Crystal  Case  Method  Remark  Result
a free-standing (011) film of 8 cation layers cut from antipolar orthorhombic (Pbca) Hf0.5Zr0.5O2  indexed on a 10.0 × 5.2 × 5.1 Å cell, Hf and Zr in alternate planes, with 3 H2O taken up on each face per 73 Å² cell  r2SCAN on r2SCAN+rVV10 geometries  not checked against measurements  energy relative to the bulk monoclinic (P21/c) phase and free H2O at 0 K 189.9 meV per cation; energy of the crystal that it was cut from relative to the bulk monoclinic (P21/c) phase 40.9 meV per cation
free-standing HfO$_{2}$ slab (parent phase: non-polar orthorhombic Pbcn, orientation: (010), cation layers: 6)  H$_{2}$O adsorbed on both surfaces at 2 per 25 Å² each, indexed to lattice parameters 4.9, 5.7 and 5.2 Å  LDA on r2SCAN+rVV10 geometries  not checked against measurements; it may have no barrier to the lower form; only metastable  energy relative to the bulk monoclinic (P21/c) phase and free H2O at 0 K 50.5 meV per cation